DFT results

a (11-20)-oriented HfSrB2C2 surface (#164) (film 8.9 angstroms in thickness) was studied in DFT (PBEsol), where its surface energy equals 1.31 J/m².
As substituting for S (site 3 of 4) in W2MoVS8 (Imm2) (1 in 16) was studied in r²SCAN-L, where its density of states within about 0.4 eV of the Fermi level equals 0.445 states/eV per atom.
Within DFT (PBEsol), a neutral cobalt vacancy defect in NiCoRu2 (#187) (36 atoms per supercell) is found to have a density of states within about 0.4 eV of the Fermi level of 1.317 states/eV per atom, a spin polarisation near the Fermi level of 4.13 %, a net spin moment of the cell of 5.342 μB and a largest spin moment on one atom of 0.873 μB.
Neutral antisite sulfur on the gold sublattice in AuV4C2S (#187) (32-atom cell, μ_i = μ_i(pure element)) was studied in r2SCAN meta-GGA, where its formation energy equals -0.52 eV.
Within HSE06 hybrid DFT, a neutral Pb vacancy (site 2 of 5) in Pb5Sn3SeTe7 (Cm) (48-atom cell, from the pure elements) (remark: doubtful: it includes the strain energy of another functional's geometry) is found to have a formation energy of 1.68 eV.
a (100)-oriented Ni2Co3O8 surface (#12) (film 13.3 angstroms in thickness) was studied in DFT (PBEsol) (remark: doubtful), where its work function equals 5.53 eV.
Al substituting for Ta (site 1 of 2) in 4Hb-TaSe2 (P63/mmc) (1 in 12) was studied in SCAN+rVV10, where its density of states within about 0.4 eV of the Fermi level equals 0.505 states/eV per atom.
Thallium at the cadmium position in CdUO4 (#166) (1 of 4 replaced) was studied in PET-OMat-S (machine-learned potential), where its substitution energy equals 1.37 eV.
Within r²SCAN+rVV10, NiPtFe2 (#139) is found to have a net magnetic moment of 1.76 μB per atom.
Within DFT (PBEsol), a neutral W-on-Co antisite in WRh2Co (Ama2) (32-atom cell) (remark: doubtful) is found to have a net spin moment of the cell of 2.273 μB.
ordered Mg0.5Cd0.5Te (#122) was studied in MACE-MPA-0 (machine-learned potential), where its volume equals 35.7 Å³ per atom.
Within r²SCAN+D3(BJ), Cu2Te (C2/m) is found to have a lattice constant a of 7.775 Å, a lattice constant b of 3.890 Å and a lattice constant c of 7.405 Å.